DFT results

| crystal | case | functional | remark | energy of the transition state with respect to the separated reactants [eV] | activation energy from the adsorbed state [eV] |
|---|---|---|---|---|---|
| dried a-SiO2 with strained, exposed Si sites and 1.4 free OH/nm² | reaction Hf(NMe2)4 → HfC4H12N2* + C2H6N* + C2H6N* (Hf(NMe2)4 = tetrakis(dimethylamido)hafnium) at a full inhibitor layer of butanethiol (bound by BuSH → C4H9S* + H*; 0.7 per nm²), in-plane cell area 1.45 nm² | ωB97M-V//r2SCAN+rVV10 | not checked against measurements; an unconfirmed saddle; one patch of a glass that a learned potential made; the slab has a lower form | -1.39 | 0.87 |